hydroxylated α-Al2O3(1-102), with 4.1 terminal OH and 4.1 bridging OH per nm², C atom (in C5H7O2; bonded to 3 H and C; one of 2 alike) of reacted acetylacetone (enol) (split into C5H7O2 (on Al) and H (on O)), coverage 0.82 per nm² by r2SCAN on r2SCAN+rVV10 geometries (remark: other products may be lower) → ground-state Bader charge of C -0.05 e, Bader charge of C with the core hole (hole charge included) -1.10 e, Bader electrons gained by the adsorbate upon core-hole creation (overestimates the charge transfer) 0.11, range (max − min) of C 1s shifts over like atoms in the initial-state approximation 0.19 eV
bare (110)-oriented tungsten surface, C atom (in C5H4; bonded to H and 2 C, and to 2 W of the surface; one of 2 alike) of the adsorbed product of the step C5H5* → C5H4* + H* (earlier: Cp is adsorbed alone), coverage 0.88 per nm² by r2SCAN on r2SCAN+rVV10 geometries (remark: the product may have lower forms) → ground-state Bader charge of C -0.34 e, Bader charge of C with the core hole (hole charge included) -1.30 e, Bader electrons gained by the adsorbate upon core-hole creation (overestimates the charge transfer) 0.77
clean C54-TiSi2(001), C atom (bonded to H, N and 2 C; one of 2 alike) of intact adsorbed SiH3(NiPr2), coverage 0.64 per nm² by r2SCAN on r2SCAN+rVV10 geometries (remark: the thin slab distorts; the surface is metastable, as it has a lower form; a bond of the surface opens; the hole is probably overscreened in this small cell; a charge-transfer final state, so the main line may lie higher) → Bader charge of C with the core hole (hole charge included) -0.70 e, Bader electrons gained by the adsorbate upon core-hole creation (overestimates the charge transfer) 0.45
zinc-blende InP, (C_P + Sn_In) complex, charge 0, atom: C with 1 Sn at 2.18 Å and 3 In at 2.27 Å, part of the defect by r²SCAN → ground-state Bader charge of C -1.21 e
Si(111), with one F on each top Si atom, C atom (bonded to H and 2 C; one of 3 alike) of intact adsorbed pyridine, coverage 0.87 per nm² by r2SCAN on r2SCAN+rVV10 geometries (remark: an idealized termination; less sure, as electrons probably drifted into a level that the hole pulls down) → Bader charge of C with the core hole (hole charge included) -1.23 e, Bader electrons gained by the adsorbate upon core-hole creation (overestimates the charge transfer) 0.22
α-cristobalite SiO2(101) with 4.9 Q³ silanols/nm², C atom (in C8H21HfN2S; bonded to 3 H and C; one of 4 alike) of the adsorbed product of the step O-Hf(NEt2)3* + H2S → O-Hf(NEt2)2(SH)* + HNEt2 (earlier: Hf(NEt2)4 binds at O-H and loses NEt2 as HNEt2), coverage 0.61 per nm² by r2SCAN on r2SCAN+rVV10 geometries (remark: the product may have lower forms) → ground-state Bader charge of C -0.03 e, Bader charge of C with the core hole (hole charge included) -1.10 e, Bader electrons gained by the adsorbate upon core-hole creation (overestimates the charge transfer) 0.09, range (max − min) of C 1s shifts over like atoms in the initial-state approximation 0.36 eV
bare (111)-oriented aluminum surface, C atom (in C5H5; bonded to H and 2 C, and to Al of the surface) of the adsorbed product of the step CoCp2 → Co(C5H5)* + C5H5*, coverage 0.91 per nm² by r2SCAN on r2SCAN+rVV10 geometries (remark: the product may have lower forms) → ground-state Bader charge of C -0.40 e, Bader charge of C with the core hole (hole charge included) -1.36 e, Bader electrons gained by the adsorbate upon core-hole creation (overestimates the charge transfer) 0.55
hydroxylated monoclinic HfO2(-111), with 2.3 terminal OH and 2.3 bridging OH per nm², C atom (bonded to O and Co; C-O 1.16 Å, C-Co 1.73 Å) of intact adsorbed Co(CO)3(NO), coverage 0.76 per nm² by r2SCAN on r2SCAN+rVV10 geometries (remark: a bond of the surface opens) → ground-state Bader charge of C 0.97 e
bare (110)-oriented molybdenum surface, C atom (in C14H20HfO; bonded to 2 C and Hf, and to Mo of the surface) of reacted Hf(MeCp)2Me(OMe) (rearranged), coverage 0.65 per nm² by r2SCAN on r2SCAN+rVV10 geometries (remark: other products may be lower) → ground-state Bader charge of C -0.53 e, Bader charge of C with the core hole (hole charge included) -1.26 e, Bader electrons gained by the adsorbate upon core-hole creation (overestimates the charge transfer) 0.90
bare (0001)-oriented ruthenium surface, C atom (bonded to 3 H and C; one of 9 alike) of intact adsorbed Ta(NtBu)(NEt2)3, coverage 0.63 per nm² by r2SCAN on r2SCAN+rVV10 geometries → ground-state Bader charge of C 0.01 e, range (max − min) of C 1s shifts over like atoms in the initial-state approximation 0.60 eV
Ir(111), with a quarter layer of O in fcc hollows (2×2), C atom (bonded to 3 H and N; one of 4 alike) of intact adsorbed SiH2(NMe2)2, coverage 0.98 per nm² by r2SCAN on r2SCAN+rVV10 geometries (remark: at best metastable, as a reacted form is lower) → ground-state Bader charge of C 0.37 e, Bader charge of C with the core hole (hole charge included) -0.77 e, Bader electrons gained by the adsorbate upon core-hole creation (overestimates the charge transfer) 0.34, range (max − min) of C 1s shifts over like atoms in the initial-state approximation 0.14 eV
hydroxylated anatase TiO2(001), with 4.7 terminal OH per nm², C atom (bonded to 3 H and Si; one of 3 alike) of intact adsorbed trimethyl(pyrrolidino)silane, coverage 0.78 per nm² by r2SCAN on r2SCAN+rVV10 geometries (remark: the real surface's full reconstruction is left out; at best metastable, as a reacted form is lower) → ground-state Bader charge of C -0.69 e, Bader charge of C with the core hole (hole charge included) -1.40 e, Bader electrons gained by the adsorbate upon core-hole creation (overestimates the charge transfer) 0.09, range (max − min) of C 1s shifts over like atoms in the initial-state approximation 0.34 eV
a-InGaZnO4 with OH coverage of 6.9 nm⁻², C atom (in C12H33HfN4; bonded to 3 H and N; one of 4 alike) of reacted Hf(NEtMe)4 (turned into C12H33HfN4 (with H from the slab, on Ga and O)), coverage 0.43 per nm² by r2SCAN on r2SCAN+rVV10 geometries (remark: one small patch, and a learned potential made the glass; the surface is metastable, as it has a lower form; other products may be lower) → ground-state Bader charge of C 0.42 e, Bader charge of C with the core hole (hole charge included) -0.74 e, Bader electrons gained by the adsorbate upon core-hole creation (overestimates the charge transfer) 0.13, range (max − min) of C 1s shifts over like atoms in the initial-state approximation 0.23 eV
hydroxylated (-111) surface of monoclinic ZrO2 with 4.5 bridging OH groups per nm², C atom (bonded to 3 H and C; C-C 1.53 Å; one of 2 alike) of intact adsorbed GaEt3, coverage 0.75 per nm² by r2SCAN on r2SCAN+rVV10 geometries (remark: a bond of the surface opens) → ground-state Bader charge of C 0.03 e, Bader charge of C with the core hole (hole charge included) -1.08 e, Bader electrons gained by the adsorbate upon core-hole creation (overestimates the charge transfer) 0.10
Ge(100)-(2×1), with one OH and one H on each dimer, and every OH on the same side of the row, C atom (in C4H10AlO; bonded to 3 H and C; one of 2 alike) of the adsorbed product of the step O-H* + AlMe2(OiPr) → O-AlMe(OiPr)* + CH4, coverage 0.78 per nm² by r2SCAN on r2SCAN+rVV10 geometries (remark: the product may have lower forms) → ground-state Bader charge of C 0.16 e, Bader charge of C with the core hole (hole charge included) -1.07 e, Bader electrons gained by the adsorbate upon core-hole creation (overestimates the charge transfer) 0.08
NH2- and NH-covered beta-phase Si3N4(0001) (6.0 and 6.0 per nm², respectively), C atom (in a molecule with no bond to the surface; bonded to 2 H, C and Si) of intact adsorbed Si(nPr)(OMe)3, coverage 0.67 per nm² by r2SCAN on r2SCAN+rVV10 geometries → ground-state Bader charge of C -0.74 e, Bader charge of C with the core hole (hole charge included) -1.40 e, Bader electrons gained by the adsorbate upon core-hole creation (overestimates the charge transfer) 0.05
buckled-dimer Si0.5Ge0.5(100)p(2×2) surface without adsorbates, C atom (in C8H13Pt; bonded to H and 2 C, and to Si of the surface) of reacted Pt(MeCp)Me3 (split into C8H13Pt (on Ge and Si) and CH3 (on Si)), coverage 0.82 per nm² by r2SCAN on r2SCAN+rVV10 geometries (remark: one random arrangement of the alloy; other products may be lower) → ground-state Bader charge of C -0.51 e, Bader charge of C with the core hole (hole charge included) -1.35 e, Bader electrons gained by the adsorbate upon core-hole creation (overestimates the charge transfer) 0.31
beta-Ga2O3 (010) (clean surface), C atom (bonded to H and 2 C; one of 5 alike) of intact adsorbed aniline, coverage 0.73 per nm² by r2SCAN on r2SCAN+rVV10 geometries (remark: the surface is metastable, as it has a lower form) → ground-state Bader charge of C 0.01 e, Bader charge of C with the core hole (hole charge included) -1.22 e, Bader electrons gained by the adsorbate upon core-hole creation (overestimates the charge transfer) 0.19, range (max − min) of C 1s shifts over like atoms in the initial-state approximation 0.29 eV
bare (111) face of Cu2O, C atom (bonded to H and 2 C) of intact adsorbed acetylacetone (enol), coverage 0.81 per nm² by r2SCAN on r2SCAN+rVV10 geometries (remark: another termination may be more stable; the surface is metastable, as it has a lower form; includes a rearrangement of the slab) → ground-state Bader charge of C 0.12 e